beryllium ferrite (BeFe2O4) [Pnma] by r²SCAN+U → free path beyond which half of the heat is carried at 300 K by the Boltzmann equation in r2SCAN+U 59.6 nm, share of the heat-carrying phonons' scattering that is by four-phonon collisions at 300 K by the Boltzmann equation in r2SCAN+U 4.8 %
low-temperature tetragonal La2NiO4 by r²SCAN+U → free path beyond which half of the heat is carried at 300 K by the Boltzmann equation in r2SCAN+U 13.5 nm, share of the heat-carrying phonons' scattering that is by four-phonon collisions at 300 K by the Boltzmann equation in r2SCAN+U 11.5 %